DFT results

* cubic ordered In0.875Al0.125P (F-43m, no. 216): DFT (r2SCAN) mean static relative permittivity εs 12.0, average polar optical phonon energy ħω_po 43 meV, average phonon energy 27 meV
* tetragonal BeSiP2 (I-42d, no. 122): DFT (r2SCAN) mean static relative permittivity εs 9.9, average polar optical phonon energy ħω_po 66 meV, average phonon energy 47 meV